Calculated properties

| Crystal | Symmetry | System | Functional | Remark | Result | measured |
|---|---|---|---|---|---|---|
| InP | - | substitutional platinum impurity at the indium site (Pt_In) | HSE06 | spin-orbit coupling matters here, and is left out; less sure for a partly filled d or f shell; a charge may not be stable | charge-state transition level (1−/2−) referenced to the VBM 1.32 eV; charge-state transition level (1−/2−) under the CBM 0.10 eV | - |
| α-quartz SiO2 | P3221 | B on Si's site next to a vacancy of O, net spin 0 μB at charge +1 and 1 μB at charge 0, in a metastable form at charge 0 | HSE06 | - | charge-state transition level (1+/0) referenced to the VBM 5.21 eV; donor ionization energy (1+/0) 2.62 eV | - |
| α-Si3N4 | P31c | substitutional arsenic impurity at the silicon site (As_Si), Wyckoff position 6c, coordinated by 4 N at an average distance of 1.74 Å | r2SCAN with HSE06 band edges | the host's gap may be too narrow; this method missed its lab check | charge-state transition level (1+/1−) referenced to the VBM 3.42 eV; charge-state transition level (1+/1−) under the CBM 2.72 eV | - |
| a-Ga-Zn-O (Ga:Zn = 1:5) containing an O_i defect | - | site where the 0 charge state forms a peroxide anion, one O coordinated to three Zn at 2.01, 2.05 and 2.08 Å, the other to two Zn at 2.00 and 2.14 Å | r2SCAN | a learned potential made the glass; not checked against measurements, and a related check on crystals missed; one site in one model; includes a lasting rearrangement of the glass | charge-state transition level (0/2−) referenced to the VBM 0.48 eV | - |
| anatase TiO2 | - | platinum interstitial defect (Pt_i) | G₀W₀@r2SCAN + r2SCAN relaxation energies | a lower state may be missing; spin-orbit coupling matters here, and is left out; less sure for a partly filled d or f shell; an unsure finite-size correction; the host's gap is unsure; not converged with the cell's size; not checked against measurements | charge-state transition level (4+/2+) referenced to the VBM 1.69 eV | - |
| c-BN | - | carbon interstitial defect (C_i) | HSE06 | a lower state may be missing; the host's gap may be too narrow; this method missed its lab check | charge-state transition level (1−/2−) referenced to the VBM 5.43 eV; charge-state transition level (1−/2−) under the CBM 0.36 eV | - |
| wurtzite GaN | P63mc | Sb on Ga's site, net spin 1 μB at charge +1 and 0 μB at charge 0 | r2SCAN | this method missed its lab check | charge-state transition level (1+/0) referenced to the VBM 2.22 eV; donor ionization energy (1+/0) 0.14 eV | - |
| Si | - | carbon-vacancy pair (C_Si–Vac_Si), spin state with total moment 0 μB for defect charge 0 and 1 μB for defect charge -1 | DD-r2SCAN | the spin is unsure; may be a broken-symmetry spin state | acceptor ionization energy (0/1−) 0.62 eV; charge-state transition level (0/1−) under the CBM 0.53 eV | - |
| inverse spinel Zn2SnO4 | P4122 | substitutional bismuth impurity at the zinc site (Bi_Zn), Wyckoff position 4c, coordinated by 4 O at an average distance of 1.99 Å | G₀W₀@r2SCAN + r2SCAN relaxation energies | spin-orbit coupling matters here, and is left out; the host's gap may be too narrow; not converged with the cell's size; not checked against measurements | charge-state transition level (2+/1+) referenced to the VBM 0.71 eV | - |
| sapphire (Al2O3) | - | molybdenum interstitial defect (Mo_i) | DD-RSH-CAM | a lower state may be missing; less sure for a partly filled d or f shell; the host's gap may be too wide; this method missed its lab check | charge-state transition level (2+/1+) referenced to the VBM 6.52 eV; charge-state transition level (2+/1+) under the CBM 3.46 eV; charge-state transition level (1+/0) referenced to the VBM 7.42 eV; donor ionization energy (1+/0) 2.56 eV; charge-state transition level (0/2−) referenced to the VBM 8.62 eV; charge-state transition level (0/2−) under the CBM 1.36 eV | - |
| AlN | - | substitutional silicon impurity at the aluminum site (Si_Al), ground-state configuration in each charge state | DD-r2SCAN | not checked against measurements | charge-state transition level (1+/1−) referenced to the VBM 6.16 eV; rate of change with pressure of ET − EV for the (+1/-1) level 21 meV/GPa; pressure dependence of the (+1/-1) level depth below EC, d(EC − ET)/dP 23 meV/GPa | - |
| adsorbed Ti atom on suspended single-layer penta-PdSe2 | - | - | rev-vdW-DF2 | such values missed their lab check | charge-state transition level (1+/0) referenced to the VBM -0.06 eV; donor ionization energy (1+/0) 1.45 eV; position of the +1/0 defect transition level relative to E_vac -5.66 eV; acceptor ionization energy (0/1−) 1.22 eV; charge-state transition level (0/1−) under the CBM 0.17 eV; position of the 0/-1 defect transition level relative to E_vac -4.38 eV | - |
| Co on W's site in free-standing monolayer 2H-WSe2 | - | - | r2SCAN+rVV10 with spin–orbit coupling | such values missed their lab check | charge-state transition level (1+/0) referenced to the VBM -0.04 eV; donor ionization energy (1+/0) 1.46 eV; position of the +1/0 defect transition level relative to E_vac -5.13 eV; acceptor ionization energy (0/1−) 0.85 eV; charge-state transition level (0/1−) under the CBM 0.56 eV; position of the 0/-1 defect transition level relative to E_vac -4.24 eV | - |
| alpha-As2Te3 | C2/m | Zn on As's site, on the 4i site with 6 Te neighbours at a mean 2.88 Å | r2SCAN+rVV10 with HSE06 band edges | spin-orbit coupling matters here, and is left out; a charge may not be stable; this method missed its lab check | charge-state transition level (1+/1−) referenced to the VBM 0.01 eV; charge-state transition level (1+/1−) under the CBM 0.75 eV | - |
| cubic diamond (C) | - | substitutional aluminum dopant (Al_C) | G₀W₀@r2SCAN + r2SCAN relaxation energies | the host's gap may be too narrow; not converged with the cell's size; not checked against measurements | acceptor ionization energy (0/1−) 1.15 eV | - |
| InN | - | substitutional silicon impurity at the indium site (Si_In) | r2SCAN with HSE06 band edges + a hydrogenic model with r2SCAN's band mass | an unsure finite-size correction; this method missed its lab check | charge-state transition level (1+/0) referenced to the VBM 0.67 eV; donor ionization energy (1+/0) 0.01 eV | - |
| Al7BN8 | Cm | substitutional tantalum impurity at the aluminum site (Ta_Al), chemically ordered alloy, 4b site, 4 N neighbors, mean bond length 1.90 Å | r2SCAN with HSE06 band edges | spin-orbit coupling matters here, and is left out; less sure for a partly filled d or f shell; a charge may not be stable; the carriers may be the host's own; the host's gap may be too narrow | charge-state transition level (1−/3−) referenced to the VBM 5.02 eV; charge-state transition level (1−/3−) under the CBM 0.06 eV | - |
| one Co interstitial in organosilicate glass (SiCOH) with one CH3 per Si | - | mean of per-cell minimum-energy sites | r2SCAN+rVV10 on r2SCAN geometries | not checked against measurements; the glass is a bond-switching model | charge-state transition level (2+/1+) referenced to the VBM 1.13 eV; charge-state transition level (1+/0) referenced to the VBM 3.54 eV; acceptor ionization energy (0/1−) 4.50 eV | - |
| Pb2ZrTiO6 | R3m | S on O's site, on the 9b site with 1 Ti + 1 Zr neighbours at a mean 2.05 Å | r2SCAN with HSE06 band edges | an unsure finite-size correction; the host's gap is unsure | charge-state transition level (6+/0) referenced to the VBM 1.24 eV; charge-state transition level (6+/0) under the CBM 2.63 eV | - |
| an adatom of Zr on free-standing monolayer 1T-ZrS2 | - | - | HSE06 | such values missed their lab check | charge-state transition level (2+/1+) referenced to the VBM 1.03 eV; charge-state transition level (2+/1+) under the CBM 1.03 eV; position of the +2/+1 defect transition level relative to E_vac -6.08 eV; charge-state transition level (1+/0) referenced to the VBM 1.42 eV; donor ionization energy (1+/0) 0.63 eV; position of the +1/0 defect transition level relative to E_vac -5.69 eV | - |
| ordered Hf0.5Zr0.5O2 | P21 | substitutional boron impurity at the oxygen site (B_O), chemically ordered alloy, host site 2a with 2 Zr/1 Hf/1 O coordination, d_avg = 2.21 Å | G₀W₀@r2SCAN + r2SCAN relaxation energies | a charge may not be stable; the host's gap may be too narrow; not converged with the cell's size; not checked against measurements | charge-state transition level (2+/1+) referenced to the VBM 3.75 eV; acceptor ionization energy (0/1−) 4.08 eV | - |
| hexagonal La2O3 | - | substitutional hydrogen impurity at the oxygen site (H_O), substitutional site 1a, first coordination shell 6 × La and 6 × O, average site-to-neighbour distance 2.94 Å | HSE06 | r2SCAN misplaces the host's 4f levels; a less sure level; may be too shallow; the host's gap may be too narrow; this method missed its lab check | charge-state transition level (1+/0) referenced to the VBM 4.87 eV; donor ionization energy (1+/0) 0.40 eV | - |
| monolayer puckered GeS (free-standing) containing Ga_Ge | - | - | r2SCAN+rVV10 with spin–orbit coupling | such values missed their lab check | charge-state transition level (1+/0) referenced to the VBM 0.39 eV; donor ionization energy (1+/0) 1.57 eV; position of the +1/0 defect transition level relative to E_vac -4.95 eV; acceptor ionization energy (0/1−) 1.21 eV; charge-state transition level (0/1−) under the CBM 0.75 eV; position of the 0/-1 defect transition level relative to E_vac -4.13 eV | - |
| ordered In0.125Al0.875N | Cm | substitutional beryllium impurity at the aluminum site (Be_Al), chemically ordered alloy, 4b site, 4 N neighbors, mean bond length 1.89 Å | r2SCAN with HSE06 band edges + a polaron self-interaction correction | the host's gap may be too narrow; this method missed its lab check | acceptor ionization energy (0/1−) 1.27 eV; charge-state transition level (0/1−) under the CBM 3.26 eV | - |
| added Mo atom in a-HfSiO4 | - | mean of per-cell minimum-energy sites | r2SCAN+rVV10 on r2SCAN geometries | not checked against measurements; a learned potential made the glass | charge-state transition level (4+/3+) referenced to the VBM 0.93 eV; charge-state transition level (3+/2+) referenced to the VBM 2.13 eV; charge-state transition level (2+/1+) referenced to the VBM 3.04 eV | - |
| ZrO2 | P42/nmc | magnesium interstitial defect (Mg_i) | DD-RSH-CAM | a lower state may be missing; this method missed its lab check | charge-state transition level (2+/1+) referenced to the VBM 5.83 eV; charge-state transition level (2+/1+) under the CBM 0.83 eV | - |
| Ge | - | substitutional titanium dopant (Ti_Ge), spin state with total moment 0 μB for defect charge 0 and 1 μB for defect charge -1 | r2SCAN | this method missed its lab check | acceptor ionization energy (0/1−) 0.36 eV; charge-state transition level (0/1−) under the CBM 0.08 eV | Ge (Fd-3m): defect level above the valence band = 0.028 eV (for Ti, single acceptor, 0/-, substitutional, corrected for Poole-Frenkel effect, DLTS) |
| added Ru atom in a-Ga2O3 | - | mean of per-cell minimum-energy sites | PBEsol on r2SCAN geometries | not checked against measurements; a learned potential made the glass | charge-state transition level (4+/3+) referenced to the VBM 0.44 eV | - |
| B-Ta2O5 | C2/c | substitutional tungsten impurity at the tantalum site (W_Ta) | DD-RSH-CAM | spin-orbit coupling matters here, and is left out; less sure for a partly filled d or f shell; a charge may not be stable | charge-state transition level (2−/3−) referenced to the VBM 5.36 eV; charge-state transition level (2−/3−) under the CBM 0.29 eV | - |
| ZnO | - | substitutional bismuth impurity at the zinc site (Bi_Zn), ground-state configuration in each charge state | DD-r2SCAN | not checked against measurements | charge-state transition level (2+/1+) referenced to the VBM 0.77 eV; rate of change with pressure of ET − EV for the (+2/+1) level -14 meV/GPa; pressure dependence of the (+2/+1) level depth below EC, d(EC − ET)/dP 29 meV/GPa | - |
| substitutional defect Fe_Mo in an unsupported 2H-MoSe2 sheet one monolayer thick | - | - | HSE06 | the defect holds the carrier little better than the perfect sheet does; such values missed their lab check | charge-state transition level (1−/2−) referenced to the VBM 2.28 eV; charge-state transition level (1−/2−) under the CBM -0.30 eV; position of the -1/-2 defect transition level relative to E_vac -3.45 eV | - |
| Si2CN4 | Aea2 | substitutional boron impurity at the nitrogen site (B_N), site 8b, first coordination shell 1 × C, average site–C distance 1.21 Å | G₀W₀@r2SCAN + r2SCAN relaxation energies | the host's gap may be too narrow; not converged with the cell's size; not checked against measurements | charge-state transition level (2+/1+) referenced to the VBM 1.95 eV | - |